Within rev-vdW-DF2, CHCHCCHCHC(ads) on Rh(100) is found to have a shortest C–Rh bond length between adsorbate and surface of 1.97 Å and a longest C-C bond length in the adsorbate of 1.46 Å.